gas-phase dissociative ionization e⁻ + AlCl2(Me-amd) → AlCl2 + Me-amd⁺ (rearranged) + 2 e⁻, Me-amd: N,N'-dimethylacetamidinato by B2GP-PLYP-D3(BJ)//ωB97X-D3(BJ) (remark: not checked against measurements) => thermochemical threshold at 0 K 13.53 eV
polar orthorhombic (Pca21) HfO2 with Si on 6.25% of the cation sites, clamped to the polar phase's (111) plane at +2% biaxial strain, in its own lowest orientation, one quasi-random Hf30Si2O64 cell by HSE06 on r2SCAN+rVV10 geometries (remark: not checked against measurements; the polar phase is strongly distorted; the best-oriented polar phase is strongly distorted) => top of the occupied states relative to that of the polar orthorhombic Pca2_1 film, anion-aligned 0.00 eV, conduction-band-minimum shift from the polar Pca21 film's value, anion-aligned 0.00 eV